SiClF(ads) → SiCl(ads) + F(ads) on Si-terminated TaSi2(10-12) by harmonic transition-state theory on rev-vdW-DF2 (remark: this method missed its lab check on barriers; the surface itself rearranges) → log10 of the rate constant of the forward reaction in s⁻¹ at 200 °C 8.6, log10 of the rate constant of the forward reaction in s⁻¹ at 300 °C 9.2, log10 of the rate constant of the forward reaction in s⁻¹ at 400 °C 9.6, log₁₀(k_−1/s⁻¹), reverse step, per site with θ = 1 for each reacting adsorbate, T = 300 °C 6.9
the reaction CHCHCHCHC* + O* → CHCCHCHC* + OH* on Ru(10-11) by harmonic transition-state theory on rev-vdW-DF2 (remark: this method missed its lab check on barriers) → log₁₀(k_1/s⁻¹), forward step, per site with θ = 1 for each adsorbed reactant, T = 200 °C -3.2, log₁₀(k_1/s⁻¹), forward step, per site with θ = 1 for each adsorbed reactant, T = 300 °C -0.3, log₁₀(k_1/s⁻¹), forward step, per site with θ = 1 for each adsorbed reactant, T = 400 °C 1.8, log₁₀(k_−1/s⁻¹), reverse step, per site with θ = 1 for each reacting adsorbate, T = 300 °C 3.5
AlBr + H → Al + HBr (all species adsorbed on Mo(321)) by harmonic transition-state theory on r2SCAN+rVV10//rev-vdW-DF2 (remark: the same calculation in rev-vdW-DF2 missed its lab check on barriers; only an estimate, as no saddle converged) → log₁₀(k_1/s⁻¹), forward step, per site with θ = 1 for each adsorbed reactant, T = 200 °C -13.6, log₁₀(k_1/s⁻¹), forward step, per site with θ = 1 for each adsorbed reactant, T = 300 °C -8.8, log₁₀(k_1/s⁻¹), forward step, per site with θ = 1 for each adsorbed reactant, T = 400 °C -5.5, log₁₀(k_−1/s⁻¹), reverse step, per site with θ = 1 for each reacting adsorbate, T = 300 °C 13.0
protonation of adsorbed acac by HCOOH* to form Hacac* and HCOO* on Rh(211), Hacac: acetylacetone (enol), acac: acetylacetonate by harmonic transition-state theory on rev-vdW-DF2 (remark: this method missed its lab check on barriers; the saddle has no imaginary mode on a rigid slab; the barrier may be too low, as DFT didn't follow the whole path; the saddle is mainly another motion than the bond's breaking) → log₁₀(k_1/s⁻¹), forward step, per site with θ = 1 for each adsorbed reactant, T = 200 °C 9.9, log₁₀(k_1/s⁻¹), forward step, per site with θ = 1 for each adsorbed reactant, T = 300 °C 10.1, log₁₀(k_1/s⁻¹), forward step, per site with θ = 1 for each adsorbed reactant, T = 400 °C 10.3, log₁₀(k_−1/s⁻¹), reverse step, per site with θ = 1 for each reacting adsorbate, T = 300 °C 6.2
reaction Ir(cod)(Cp)* → Ir(cyclo[CCH2CH2CHCHCH2CH2CH])(Cp)* + H* on Ir(111), cod: 1,5-cyclooctadiene by harmonic transition-state theory on optB88-vdW//rev-vdW-DF2 (remark: the same calculation in rev-vdW-DF2 missed its lab check on barriers) → log10 of the rate constant of the forward reaction in s⁻¹ at 200 °C 7.0, log10 of the rate constant of the forward reaction in s⁻¹ at 300 °C 7.9, log10 of the rate constant of the forward reaction in s⁻¹ at 400 °C 8.5, log₁₀(k_−1/s⁻¹), reverse step, per site with θ = 1 for each reacting adsorbate, T = 300 °C -13.2, reactive sticking coefficient at 300 °C (log10) 0.0